Calculated properties

At the r²SCAN+rVV10 level, the reaction SiH4(g) → SiH3* + H* (dissociative adsorption; SiH3 goes to the P atom and H to the In atom) at the two atoms of one dimer (bare In and bare P) on clean InP(001)-2×4 with mixed dimers (2.77 nm² cell) shows a Si-P bond length of the newly formed bond in the product of 2.23 angstrom and a H-In bond length of the newly formed bond in the product of 1.73 angstrom.
According to r²SCAN+rVV10, the reaction SiH4(g) → SiH3* + H* (dissociative adsorption; SiH3 goes to the P atom and H to the Si atom) at the two atoms of one dimer (bare Si and bare P) on clean Si(001)-2×1 (2.36 nm² cell) has a Si-P bond length of the newly formed bond in the product of 2.26 angstrom and a H-Si bond length of the newly formed bond in the product of 1.49 angstrom.